ZrTi2SnSe8 (C2/m) / MGGAC / density of states within about 0.4 eV of the Fermi level 0.136 states/eV per atom
Nb3ON2 (P4/mmm, No. 123) / HSE06 / density of states within about 0.4 eV of the Fermi level 0.345 states/eV per atom
UFe8Al4 (C2/m, No. 12), neutral antisite Al on the Fe sublattice (site 2 of 2), 26-atom cell / MS0 (remark: doubtful) / density of states within about 0.4 eV of the Fermi level 0.661 states/eV per atom / spin polarisation near the Fermi level -27.10 % / net spin moment of the cell 23.84 μB / largest spin moment on one atom 2.677 μB
Pt9Sn2Bi (P4/mmm), neutral Bi-on-Pt antisite (site 4 of 4), 24-atom cell / OFR2 / density of states within about 0.4 eV of the Fermi level 0.539 states/eV per atom